Compound & Case & Theory & Remark & Average interatomic distance in the bonds that stretch [angstrom] & Interatomic force constant along the bond axis, from the Cartesian Hessian [eV/Å²] & Relative contribution of the named vibration to the band [%] \\
\hline
α-cristobalite SiO2(101) surface with 4.9 single silanol groups per nm² & band of the Si-O stretch of OH bonded to Si (mixed with the bend of OH bonded to Si; the lower in wavenumber of 2 such; one mode per cell) at the reacting site after the step Hf-O-H* + SiH3(NiPr2) → Hf-O-SiH3* + HNiPr2 (earlier: HfCl4 binds at O-H and loses Cl as HCl, then H2O replaces the grafted group's Cl with OH, releasing HCl (three times)), supercell cross-section 1.6 nm² & r²SCAN+rVV10 & the product may have lower forms & 1.615 & 27.9 & 42 \\